| Formula | Space group | Method | Result |
|---|---|---|---|
| tetragonal Ca1 Cl2 I1 Rb1 | #123 | r2SCAN+rVV10 shifted to the HSE06 gap | n⊥c (λ = 589 nm) 1.73; refractive index at 589 nm for light polarized along c 1.76 |
| Sr2ZnP2 | Ibam | r2SCAN+rVV10 shifted to the HSE06 gap | refractive index for 589 nm light polarised parallel to the a-axis 3.15; index of refraction along b at a wavelength of 589 nm 3.26; refractive index at 589 nm for light polarized along c 3.38 |
| Rb2YBiSe4 | P2/m | r2SCAN shifted to the HSE06 gap + spin-orbit coupling | refractive index at 589 nm for light polarized nearly perpendicular to the ab plane 2.81; refractive index at 589 nm for light polarized at 6° to a 3.31; index of refraction along b at a wavelength of 589 nm 3.42 |
| monoclinic Ce2 Na3 S6 Sc1 | #12 | r2SCAN shifted to the HSE06 gap | refractive index along c* at a wavelength of 589 nm 2.07; index of refraction along b at a wavelength of 589 nm 2.21; refractive index for 589 nm light polarised parallel to the a-axis 2.21 |